Computed values

Formula & Symmetry & Case & Theory & Unit cell dimension a [Å] & Lattice constant b [Å] & c-axis lattice parameter [Å] & ρ [g/cc] & Average nearest-neighbor distance ⟨d$_{NN}$⟩ [Å] & Minimum first-shell distance around Sc [Å] \\
\hline
Sc6Co3AsP2 & C2 & at 10 GPa & r²SCAN & 8.238 & 9.564 & 5.103 & 5.204 & 2.474 & 2.579 \\